Calculated properties

RbK₂UBr₆ (R3) / r2SCAN+U / average volume of rubidium atoms by Bader partitioning: 29.6 Å3 / average volume of potassium atoms by Bader partitioning: 22.8 Å3 / average volume of uranium atoms by Bader partitioning: 23.2 Å3 / average volume of bromine atoms by Bader partitioning: 46.2 Å3
KAgPuBr6 (P-31c) / r2SCAN+U / width of the fully spin-polarized energy window below the VBM: 0.09 eV / absolute difference between majority- and minority-spin CBM energies: 1.26 eV
Y2InBi (Cmcm) / r2SCAN+rVV10 / bulk elastic modulus: 60 GPa
La₃Au₈In₃ (Immm) / r²SCAN / DOS at the Fermi level (SOC included): 0.49 per eV per atom
TiMnIrSn (F-43m) / r²SCAN / DOS at the Fermi level (SOC included): 0.47 per eV per atom
Ni₃Pt₂Au (P4/mmm) / r²SCAN / DOS at the Fermi level (SOC included): 1.06 per eV per atom
Ta₂Ni₃S₈ (Pbam) / r²SCAN / average Bader charge of Ni: 0.51 e / average Bader charge of Ta: 2.01 e / average Bader charge of S: -0.69 e
Li₂ScTiO₄ (Imm2) / r2SCAN+U / electric field gradient (EFG) Vzz at scandium nuclei: -2.62 ×10²¹ V/m² / EFG asymmetry parameter η at the Sc site: 0.94 / absolute value of the nuclear quadrupole coupling constant of scandium: 13.9 MHz / highest nuclear quadrupole resonance frequency of scandium: 2.70 MHz / electric field gradient (EFG) Vzz at titanium nuclei: 6.42 ×10²¹ V/m² / EFG asymmetry parameter η at the Ti site: 0.30
Mg₂BiBr (Cmcm) / r2SCAN shifted to the HSE06 gap+SOC / computed excess of the optical onset over the energy gap: 0.11 eV / direct-transition absorption onset at α = 10 × 10⁴ cm⁻¹: 2.29 eV / limiting efficiency of a 0.5-micrometre-thick solar cell based on the direct absorption spectrum: 28.4 %
MoPd (Pmma) / r²SCAN / average volume of molybdenum atoms by Bader partitioning: 14.2 Å3 / average volume of palladium atoms by Bader partitioning: 15.8 Å3
C₁₃H₁₄OS (P1̄) / r2SCAN+rVV10 / hull distance: 139 meV/atom / cohesive energy of the solid: 4.89 eV per atom / mass per unit volume: 1.37 g/cc
Cs₂CuNbS₄ (Fddd) / r2SCAN+SOC / SOC-induced valence-band spin splitting: 0.00 meV / k-linear spin-splitting coefficient of the valence band: 0.00 eV Å / conduction-band spin splitting Δc: 0.00 meV / spin-splitting strength α in the conduction band: 0.00 eV Å
Sr₂PdGa₃Ge₄ (P4̄m2) / r²SCAN / intraband plasma frequency: 4.42 eV / root mean square (RMS) electron velocity on the Fermi surface: 7.21 ×10⁵ m/s / electrical resistivity times electron MFP: 21.8 ×10⁻¹⁶ Ω m² / smallest intraband plasma frequency: 1.21 eV / maximum plasma frequency: 5.35 eV / resistivity scaling figure of merit ρλ for the best axis: 15.3 ×10⁻¹⁶ Ω m²
AgGa₅Se₈ (P4̄2m) / r2SCAN+rVV10 / bulk elastic modulus: 43 GPa
Ba2SrTc2N6 (C2/m) / r²SCAN / absolute value of the nuclear quadrupole coupling constant of strontium: 50.4 MHz / highest nuclear quadrupole resonance frequency of strontium: 8.39 MHz / electric field gradient (EFG) Vzz at technetium nuclei: 17.5 ×10²¹ V/m² / EFG asymmetry parameter η at the Tc site: 0.40 / absolute value of the nuclear quadrupole coupling constant of technetium: 54.5 MHz / highest nuclear quadrupole resonance frequency of technetium: 8.97 MHz
TiNi5 (Cmmm) / r²SCAN / bulk elastic modulus: 208 GPa